{"formula": "Ru(0001)-(1×1)-H with H in all fcc hollows", "case": "surface Ru atom (bonded to 2 H and 9 Ru, and to C of the adsorbate; 0.2 Å above the adsorbate-free surface's top heavy atom) beside reacted CF2 (turned into CHF2 (with H from the slab, on Ru)), adsorption density 0.99 nm⁻²", "xc": "r2SCAN ΔSCF on r2SCAN+rVV10 geometries", "remark": "its lab check passed, but had no case like this; other products may be lower", "core-level Ru 3d5/2 binding energy (from the Fermi level, calibrated to one measured line) [eV]": 279.88, "core-level Ru 3d5/2 binding-energy shift (relative to the substrate's own line) [eV]": -0.11, "initial-state part of the Ru 3d5/2 shift (relative to the substrate's own line) [eV]": -0.18, "final-state (screening) part of the Ru 3d5/2 shift (relative to the substrate's own line) [eV]": 0.07}